Tc3Ir on amorphous Al2O3; DFT (r2SCAN) (remark: a learned potential made the glass; this method failed a lab check: effective work function on HfO₂); metal gate effective work function: 4.426 eV
K0.5Na0.5NbO3/SrHf0.5Ge0.5O3 on KTa0.25Sb0.75O3(001); a dielectric-dependent hybrid + SOC; valence band lineup (K0.5Na0.5NbO3 measured from SrHf0.5Ge0.5O3): 0.385 eV; theoretical band gap Eg of K0.5Na0.5NbO3: 3.000 eV; theoretical band gap Eg of SrHf0.5Ge0.5O3: 7.042 eV
Pbcn MgNb2O6(100) on Pnma LaFeO3(110); r2SCAN+rVV10; ideal work of separation: 1.97 J/m²; shortest interatomic distance across the interface: 1.96 Å; interface dipole: -1.16 eV
La(111) on B-ended Mo2B(001) (CuAl2 structure); r2SCAN+rVV10; ideal work of separation: 3.15 J/m²; effective work of adhesion min(W_sep, 2γ_metal): 1.70 J/m²; Young's contact angle: 0 °; equilibrium interfacial distance d0: 2.02 Å
Hf2Si/diamond (111) stack; DFT (r2SCAN); interfacial energy: 1.87 J/m²
CoW/SiO2; r2SCAN with HSE06 band edges (remark: a learned potential made the glass; doubtful); p-type barrier height: 4.869 eV
α-Tl (10-10)/B1 KF (100) junction; r2SCAN+rVV10 (remark: this method failed a lab check: work of separation); ideal work of separation: 0.24 J/m²
Ag/SiGe (110) stack; DFT (r2SCAN); interfacial energy: 0.88 J/m²
face-centered cubic Ac (111)/orthorhombic BeSiN2 (010) Schottky contact; r2SCAN+rVV10 with HSE06 band edges (remark: this method failed a lab check: a barrier's change between two metals on one substrate); n-type barrier height: 3.28 eV; p-type barrier height: 3.22 eV
cubic MgAu (110)/hexagonal BeO (11-20) junction; r2SCAN+rVV10; shortest interatomic distance across the interface: 2.15 Å; interface dipole: 0.79 eV
TiN on AlGaN2(0001); r2SCAN with HSE06 band edges (remark: this method failed its lab check); n-type barrier height: 2.07 eV; p-type barrier height: 2.12 eV
Ir (111) coating on MgO (110); r2SCAN+rVV10; equilibrium interfacial distance d0: 2.26 Å
cubic ZnS (110)/tetragonal Ga2AsP (112) [zincblende (110)] interface, coincidence cell 2; r2SCAN+rVV10 with HSE06 band edges (remark: not checked against measurements); valence band lineup (ZnS measured from Ga2AsP): -1.40 eV; conduction band lineup (ZnS measured from Ga2AsP): 0.25 eV
Yb/ZnTe (110) stack; r2SCAN with HSE06 band edges (remark: this method failed a lab check: a barrier's change between two contacts on one III–V crystal; this method failed a lab check: a barrier's change between two nitrides or other such compounds on Si or Ge); n-type barrier height: 0.43 eV; p-type barrier height: 1.53 eV
amorphous-SiO2/mostly crystalline HfO2 interface with an oxide layer of V and Zr in a 75:25 ratio; r2SCAN with HSE06's opening (remark: a learned potential made the glass); theoretical band gap of the slab: 3.131 eV
Al0.75Ga0.25N/Al0.4375Ga0.5625N on AlN(0001); HSE06 + SOC (remark: this method failed a lab check: barrier for holes); valence band lineup (Al0.75Ga0.25N measured from Al0.4375Ga0.5625N): -0.341 eV